DFT results

r²SCAN gives a neutral Hf vacancy defect in hafnium nitride (P63/mmc, #194) (36 atoms per supercell) an average outward movement of the atoms coordinating the defect site of 0.104 Å and a max. displacement of host atoms of 0.107 Å. r²SCAN predicts that a neutral Ti vacancy (site 2 of 3) in MgTi5 (P-6m2) (24-atom cell) (remark: doubtful: the cell, or its vacuum, may be too small for this result) has an average outward movement of the atoms coordinating the defect site of -0.048 Å.